First-principles data

compound & case & functional & remark & result \\
\hline
reaction Mo((CH3)3CN)2(N(CH3)2)2* → Mo(CH3C(CH2)(CH3)N)((CH3)3CN)(N(CH3)2)2* + H* on Si-terminated hexagonal MoSi2(10-11) & - & r2SCAN+rVV10//rev-vdW-DF2 & the same calculation in rev-vdW-DF2 missed its lab check; a lower path, on which other bonds change too, may exist & activation energy from the adsorbed reactant 1.56 eV; Ea,app (from the gas-phase reactant) -1.26 eV \\
Ta vacancy on the Si/Ta-terminated (101) surface of CuAl2-type Ta2Si & unreconstructed, termination with the lowest surface energy & RPBE & the same calculation in r2SCAN missed its lab check on pure metals' adatoms; uses lower magnetic states in which it wasn't relaxed; this ideal face wouldn't be stable in equilibrium & Em (∥ [-1-11]) 2.40 eV \\
clean, distorted cubic TaN(100) surface & surface Ta atom (bonded to 5 N, and to O of the adsorbate; 0.7 Å below the adsorbate-free surface's top heavy atom; one of 2 alike) beside intact adsorbed acetylacetone (enol), surface coverage 0.65 nm⁻² & r2SCAN ΔSCF on r2SCAN+rVV10 geometries & its lab check passed, but had no case like this; the thin slab distorts; the surface is metastable, as it has a lower form; the slab is probably too thin, so it may be 0.4 eV off; its calibration, in a metal, may not carry over; at best metastable, as a reacted form is lower & Ta 4f7/2 core-level binding energy relative to EF (calibrated against one experimental peak) 24.12 eV \\
hexagonal Laves phase ReBe2 & - & PBEsol & not checked against measurements & spin-summed Fermi surface area 32.2 Å⁻²; average Fermi velocity 6.23 ×10⁵ m/s; g(EF), electronic density of states per atom at the Fermi level 0.338 states/(eV atom) \\
amorphous InZnO_x (In/Zn = 1/1) & Zn atom (bonded to 4 O at 1.91 to 2.07 Å) (the lower in coupling of 2 such), defect-free, melt-quenched sample 4 & r2SCAN & such values missed their lab check; a learned potential made the glass; the sign means little, as η is near 1 & QCC C_Q for Zn-67 17.8 MHz; asymmetry parameter η of the electric field gradient tensor 0.95 \\
free pair of neutral chromium and germanium atoms & lowest-energy state found, separate α and β spatial orbitals & scalar-relativistic r2SCAN & - & ⟨S^2⟩ at 2 Å separation 7.01; ⟨S^2⟩ at 2.2 Å separation 6.82 \\
fluorinated monoclinic HfO2(-111) surface at a F coverage of 18.3 nm⁻² & reaction Hf* + 4 F* + 2 NH3(g) → Hf vacancy + HfF4(NH3)2(g) at a top Hf atom (originally bonded to already come out onto the surface, 6.3 Å from its site, and has 6 F), on a reconstructed surface, cell area 1.31 nm² & r2SCAN+rVV10 & not checked against measurements; the surface has many rebuilt forms, and lower ones may exist; the surface is metastable, as it has a lower form & ΔE_rxn per atom removed (overall reaction) 0.81 eV \\
La/N co-doped CaTiO3 perovskite (1 La replacing Ca and 1 N replacing O per 8 f.u.) & most stable configuration found, fully relaxed, P1 symmetry, pseudocubic a ≤ b ≤ c, clamped single-domain values at 0 K & PBEsol & the same calculation in r2SCAN+rVV10 missed its lab check; functionals disagree on how polar it is; the cell is polar, so this may be a frozen ferroelectric's response; r2SCAN+rVV10 overestimates undoped CaTiO3's permittivity & orientationally averaged static dielectric constant 204; static dielectric constant along a 181; static permittivity in the b direction 201; static εr along c 231 \\
planar-constrained hexagonal h-Al0.75Sc0.25N doped with Zr on 6.25% of cation sites and charge-balanced by 2.08% cation vacancies & no applied stress, one SQS realization with cell contents Al32Sc12Zr3N48 & PBEsol & not checked against measurements & ΔE vs. wurtzite (B4) 50.7 meV per formula unit \\
amorphous HfO2 surface bearing 6.7 OH groups per nm² & HfCl4 adsorbed on a full inhibitor layer of pyrrole (bound by pyrrole + OH* → C4H4N* + H2O; 3.3 per nm²), less one molecule per cell,, A = 1.19 nm² per cell & r2SCAN+rVV10 & not checked against measurements; includes a rearrangement of the surface; one patch of a glass that a learned potential made & energy change on adsorption of the intact molecule (negative if bound) -2.25 eV \\
free pair of neutral palladium and gold atoms & lowest electronic state found, relative to the separated-atom limit & scalar-relativistic PBE0 & not checked against measurements & interatomic potential energy U(r) at r = 0.4 Å 8104.6 eV; interatomic potential energy U(r) at r = 0.45 Å 5631.8 eV; interatomic potential energy U(r) at r = 0.5 Å 4029.2 eV; interatomic potential energy U(r) at r = 0.6 Å 2213.8 eV; interatomic potential energy U(r) at r = 0.7 Å 1272.9 eV; interatomic potential energy U(r) at r = 0.8 Å 744.5 eV \\
amorphous SiO2 surface bearing 4.1 OH groups per nm² & reaction O-H* + Ru(dmpd)2 → O-Ru(dmpd)* + Hdmpd (Ru(dmpd)2 = bis(2,4-dimethylpentadienyl)ruthenium) at a full inhibitor layer of bis(dimethylamino)dimethylsilane (bound by SiMe2(NMe2)2 + H* → SiC4H12N* + C2H7N; 2.1 per nm²), surface cell area 1.45 nm², p = 10 Pa & transition-state theory on HSE06-D3(BJ)//r2SCAN+rVV10 & not checked against measurements; from a constrained structure, not a true saddle; one patch of a glass that a learned potential made; the slab has a lower form; with estimated vibrations & Arrhenius activation energy Ea with the adsorbed state as initial state, T = 250 °C 2.04 eV; log10 of the forward rate constant from the adsorbed state (s⁻¹) at 250 °C -6.1; log10(k_−1/s⁻¹) for the reverse step at 250 °C 10.5; log10 of the fraction of impinging molecules that react at 250 °C -17.3 \\